TaPd2Zn (P4/mmm), (110) surface, 8.0 Å film
functional: r²SCAN
E_vac − EF: 4.50 eV

zincblende AlAs
functional: HSE06@PBE
calculated lowest direct band-gap energy E_dir: 2.795 eV
measured: smallest direct gap = 3.1 eV (0 K, at zone centre)